Calculated properties

Q: What does r²SCAN+rVV10 give for a gain peak (mostly the umbrella of CH3 bonded to Si) in the infrared difference spectrum (after less before, reacting groups only, field normal to the surface, 20 cm-1 line width) of the step SiHMe3 → SiMe3* + H* on clean Mo(110) surface (computational cell 1.1 nm² in area) (remark: such values missed their lab check in r2SCAN+rVV10; the product may have lower forms)?
A: The harmonic vibrational wavenumber ν̃ is 1245 cm⁻¹.